Calculated properties

HSE06 run on rutile SnO2, nitrogen dopant on an oxygen site, net charge -1 e finished: N-Sn bond length (3 nearest Sn atoms) = 2.01 Å, k_stretch(N–Sn) for the 3 nearest Sn atoms = 14.5 eV/Å², nearest-neighbor N–O distance = 2.66 Å, N–O stretching force constant for the nearest O atom = 5.0 eV/Å²